First-principles data

MgCdTe2 in P4/mmm, tetragonal (uniaxially strained by -0.5% along [001]) was studied in PBEsol, where its volume equals 26.8 Å³/atom.

NbWO4 in Cmmm, orthorhombic (+1.6% equibiaxial strain in (001)) was studied in AM05, where its volume equals 11.6 Å³/atom.